Calculated properties

Crystal; Symmetry; Method; Result
tetragonal Ca2MnPt3Ga4; P-4m2, #115; r2SCAN; electronic density of states N(EF) with SO coupling 0.47 per eV per atom
orthorhombic Co2NiGa; Cmcm, #63; r2SCAN; "Co 3d electron count per atom (filled states) 7.7; centroid of the occupied Co 3d PDOS (EF = 0) -2.70 eV; Ni 3d electron count per atom (filled states) 8.9; centroid of the occupied Ni 3d PDOS (EF = 0) -1.95 eV; Ga 4s electron count per atom (filled states) 1.3; centroid of the occupied Ga 4s PDOS (EF = 0) -7.67 eV"